RuRhPt4Al6 [I4/mmm] / DFT-PBEsol / formation energy: -0.9 eV/atom
Ag3PS2Te2 [C2, monoclinic] / DFT (r2SCAN) / formation energy: -0.1 eV/atom
Ti2Sn3S10 [P-3m1, trigonal] / HSE06+D3(BJ) / formation energy: -1.0 eV/atom
Sc3Zn [I4/mmm, tetragonal] / DFT-PBEsol / formation energy: -0.1 eV/atom